Simulation summary

Ge, (001) slab, 13.0 Å film, hydrogen-capped by PET-OMat-S (machine-learned potential) → surface energy relative to the bulk and H2 molecules 0.475 J/m²
C (space group Fd-3m), (110) surface, 12.6 Å film, hydrogen-capped by GGA-PBEsol (remark: doubtful: it includes the strain energy of another functional's geometry) → surface energy relative to the bulk and H2 molecules -0.804 J/m²
C$_{2}$GeSi (space group P$\bar{4}$m2), (100) slab, 7.9 Å film, hydrogen-capped by SCAN (remark: doubtful: it includes the strain energy of another functional's geometry) → surface energy relative to the bulk and H2 molecules -0.232 J/m²
zinc-blende CSn, (110) slab, 9.0 Å film, hydrogen-capped by r²SCAN (remark: doubtful: it includes the strain energy of another functional's geometry) → surface energy relative to the bulk and H2 molecules -0.167 J/m²
GeSn (space group P3m1), (11$\bar{2}$0) slab, 4.3 Å film, hydrogen-capped by LDA (remark: doubtful: it includes the strain energy of another functional's geometry) → surface energy relative to the bulk and H2 molecules 0.302 J/m²
GeSiSn$_{2}$ (space group C2/m), (001) slab, 15.0 Å film, hydrogen-capped by MACE-MPA-0 (machine-learned potential) → surface energy relative to the bulk and H2 molecules 0.672 J/m²
wurtzite CSi, (10$\bar{1}$0) slab, 5.3 Å film, hydrogen-capped by MACE-MPA-0+D3(BJ) (machine-learned potential) → surface energy relative to the bulk and H2 molecules -0.117 J/m²
zinc-blende GeSi (space group F$\bar{4}$3m), (110) slab, 4.0 Å film, hydrogen-capped by PW91 (remark: doubtful: it includes the strain energy of another functional's geometry) → surface energy relative to the bulk and H2 molecules 0.088 J/m²
SnSiGe2 (space group P3m1), (11-20) surface, 8.2 Å film, hydrogen-capped by LDA → surface energy relative to the bulk and H2 molecules 0.247 J/m²
SiSn (space group F-43m), (110) surface, 6.4 Å film, hydrogen-capped by PET-OMAD-S (machine-learned potential) → surface energy relative to the bulk and H2 molecules 0.300 J/m²
Si, (111) slab, 15.7 Å film, hydrogen-capped by LDA → surface energy relative to the bulk and H2 molecules 0.053 J/m²
Ge$_{2}$Si$_{3}$Sn (space group Imm2), (010) slab, 4.0 Å film, hydrogen-capped by MACE-MPA-0 (machine-learned potential) → surface energy relative to the bulk and H2 molecules 0.124 J/m²
Si$_{2}$Sn (space group Imma), (110) slab, 9.7 Å film, hydrogen-capped by GGA-PBE → surface energy relative to the bulk and H2 molecules 0.130 J/m²
Ge$_{3}$Si$_{2}$Sn (space group P3m1), (11$\bar{2}$0) slab, 4.1 Å film, hydrogen-capped by PET-OMAD-S (machine-learned potential) → surface energy relative to the bulk and H2 molecules 0.227 J/m²
hexagonal diamond Sn (space group P6$_{3}$/mmc), (10$\bar{1}$0) slab, 8.0 Å film, hydrogen-capped by PBE+D3 (remark: doubtful: it includes the strain energy of another functional's geometry) → surface energy relative to the bulk and H2 molecules 0.513 J/m²
Ge$_{5}$Sn (space group Imm2), (010) slab, 18.5 Å film, hydrogen-capped by WC (remark: doubtful: it includes the strain energy of another functional's geometry) → surface energy relative to the bulk and H2 molecules 0.274 J/m²
SnSi3 (space group P3m1), (11-20) surface, 4.0 Å film, hydrogen-capped by LAK (remark: doubtful: it includes the strain energy of another functional's geometry) → surface energy relative to the bulk and H2 molecules 0.026 J/m²
Ge3Si (space group P63mc), (10-10) surface, 10.3 Å film, hydrogen-capped by GGA-PBEsol → surface energy relative to the bulk and H2 molecules 0.291 J/m²
Ge$_{3}$SiSn$_{2}$ (space group Cm), (010) slab, 6.3 Å film, hydrogen-capped by PBEsol+D3(BJ) (remark: doubtful: it includes the strain energy of another functional's geometry) → surface energy relative to the bulk and H2 molecules 0.547 J/m²
SiGe5 (space group I-4m2), (100) surface, 4.0 Å film, hydrogen-capped by GGA-PBE (remark: doubtful: it includes the strain energy of another functional's geometry) → surface energy relative to the bulk and H2 molecules 0.309 J/m²
GeSi$_{3}$ (space group Cc), (010) slab, 10.0 Å film, hydrogen-capped by revPBE (remark: doubtful: it includes the strain energy of another functional's geometry) → surface energy relative to the bulk and H2 molecules 0.077 J/m²